When P at the Σ13 (31-40)[0001] symmetric tilt grain boundary in hcp Ru (energetically preferred site, 0.83 nm² of boundary area per solute atom) is calculated with r2SCAN, the smallest P-Ru spacing around the P solute is 2.34 Å, the P solute charge from Bader analysis is -0.34 e and the V_Voronoi of the P solute is 12.9 Å^3.
We ran r2SCAN on phosphorus atom replacing aluminum at the Σ3 [1-10](111) symmetric tilt grain boundary in RuAl of CsCl type (energetically preferred site, 0.62 nm² of boundary area per solute atom) and found that its smallest P-Ru spacing around the P solute is 2.32 Å, its smallest P-Al spacing around the P solute is 3.02 Å, its P solute charge from Bader analysis is -0.28 e and its V_Voronoi of the P solute is 13.3 Å^3.